First-principles data

With RPBE//rev-vdW-DF2, we obtain for the reaction Al(CH3CH(CH2)CH3)3* → Al(CH3CH(CH2)CH3)2* + CH3CH(CH2)CH3* on Al-terminated θ-CuAl2(001) precovered with 15.9 Al per nm² (1.83 nm² cell) (remark: the surface itself rearranges; no saddle was found on the path; the top lies below the separated reactants or products) an energy of the proposed path's top relative to the gas-phase reactant of 0.26 eV.